DFT results

Crystal; Symmetry; Case; Functional; Remark; Maximum zone-center phonon frequency (no LO-TO splitting) [1/cm]
RuCo₃Al₄; P4/mmm, no. 123; -; PET-OMat-S (machine-learned potential); without LO-TO splitting; 393
SrClI; P3m1, no. 156; -; rVV10; without LO-TO splitting; 174
Sr₂MgSb₂; Cmc2₁, no. 36; -; DFT-PBEsol; without LO-TO splitting; 254
WPt₅; P6̄2m, no. 189; at 6 GPa; hybrid DFT (HSE06); without LO-TO splitting; 198
SrZn₂AlSi; I4mm, no. 107; -; PET-OMat-S (machine-learned potential); without LO-TO splitting; 349
MgAg2ZrSe4; I-42m; -; DFT (r2SCAN); without LO-TO splitting; 265
Zr₂SnN; R3̄m, no. 166; -; DFT-PBEsol; without LO-TO splitting; 534
Ge₇C₉; P3m1, no. 156; -; PET-OMat-S (machine-learned potential); without LO-TO splitting; 934
LuInSe₂; R3m, no. 160; +1% biaxial strain in the (0001) plane; DFT-PBEsol; without LO-TO splitting; 162
In₅GaS₈; I4̄, no. 82; at 2 GPa; DFT (r2SCAN); without LO-TO splitting; 322
BaSr; Cmmm, no. 65; -; DFT (r2SCAN); without LO-TO splitting; 86
CaMg2Pd3; P4/mmm; -; MACE-MPA-0 (machine-learned potential); without LO-TO splitting; 254